Simulation summary

LiMoOF4 (P4/n); r²SCAN+U+rVV10; incompressibility: 31 GPa
Cs1 N1 O26 Sb1 Ta1 W6 (R3); r²SCAN+U; incompressibility: 114 GPa
Ag2 As1 Sc3 Te4 (R-3m); r²SCAN+rVV10; incompressibility: 60 GPa
Ge1 Pa1 Rh1 (Pnma); r²SCAN; incompressibility: 144 GPa
Ge2 O6 Pb1 (P321); r²SCAN; incompressibility: 202 GPa
As1 In4 P3 (P6<sub>3</sub>mc); r²SCAN+rVV10; incompressibility: 68 GPa
Hf2Ir5InB2 (P4/mbm); r²SCAN; incompressibility: 261 GPa
Al2 Ca3 Ga1 Ge3 K1 O14 (P1); r²SCAN+rVV10; incompressibility: 92 GPa
Mg30CoTiO32 (P4/mmm); r²SCAN+U; incompressibility: 167 GPa
Be2 Te3 Zn1 (I-4m2); r²SCAN; incompressibility: 56 GPa
O6 Pt2 Ti1 (P4<sub>2</sub>/mnm); r²SCAN; incompressibility: 257 GPa
La2NdGa3Al2O12 (I41/acd); r²SCAN; incompressibility: 169 GPa
Cu2 O4 Pd1 (I4<sub>1</sub>/a); r²SCAN+U; incompressibility: 42 GPa
Dy6WO12 (P21/c); r²SCAN; incompressibility: 153 GPa
MgHgO2 (R-3m); r²SCAN+rVV10; incompressibility: 112 GPa
K8TaMo7O24 (Pm-3m); r²SCAN; incompressibility: 208 GPa
Au1 Pt4 Sb4 Sn1 Y5 (I-4); r²SCAN; incompressibility: 101 GPa
Os1 Pt1 Re8 (Pm); r²SCAN; incompressibility: 388 GPa
calcium metaniobate (CaNb<sub>2</sub>O<sub>6</sub>) (C2/m); r²SCAN; incompressibility: 103 GPa
Cs1 Ge1 Mg1 Rb1 Te4 (I222); r²SCAN+rVV10; incompressibility: 20 GPa
O10 Ta1 V3 (Pc); r²SCAN+U; incompressibility: 128 GPa
Hf1 Sn1 Te3 (Fddd); r²SCAN; incompressibility: 26 GPa
Li1 Se2 Zr1 (P-3m1); r²SCAN; incompressibility: 56 GPa
Rb2 Te3 Zr1 (P2<sub>1</sub>/c); r²SCAN; incompressibility: 16 GPa
La4Sn2O (I4/mmm); r²SCAN; incompressibility: 62 GPa
GeMo2O6 (P42/mnm); r²SCAN+rVV10; incompressibility: 262 GPa
Al1 As1 Ge2 Si2 (P3m1); r²SCAN; incompressibility: 80 GPa
zinc chromate (ZnCrO<sub>4</sub>) (Cmcm); r²SCAN; incompressibility: 80 GPa
Cd2 Cs2 Te3 (I4/m); r²SCAN+rVV10; incompressibility: 15 GPa
YPd (Cmcm); r²SCAN; incompressibility: 89 GPa
Fe4 Si1 Ta2 Zn1 (P4/mmm); r²SCAN+rVV10; incompressibility: 260 GPa
Sr3GeS2 (C2/m); r²SCAN+rVV10; incompressibility: 45 GPa